First-principles data

Formula  Case  Functional  Remark  Average length of the stretching bonds [Å]
amorphous SiO2 with 4.1 OH per nm²  band of the Si-O stretch of OH bonded to Si (mixed with the bend of OH bonded to Si; the lower in wavenumber of 2 such; one mode per cell) at the reacting site after the step O-H* + Si(nPr)Cl3 → O-Si(nPr)Cl2* + HCl, 1.5 nm² cell  rev-vdW-DF2  one small patch, and a learned potential made the glass; the product may have lower forms  1.641